Computed values

V_O + Cl near the interface of m-HfO2(001) on amorphous SiO2, 0.7 Å into the monoclinic HfO2 from interface 1; HISS (remark: one site in one model; shallow levels aren't counted; the defect moves or rebonds away from this site); stable charge with the Fermi level at the VBM of monoclinic HfO2 1 e; stable charge with the Fermi level at the CBM of monoclinic HfO2 -1 e